Simulation summary

rhombohedral Sr₃In₂O₄Te₂ (R3̄m) / rVV10 / lowest zone-center optical phonon frequency (negative if imaginary): 13.12 cm-1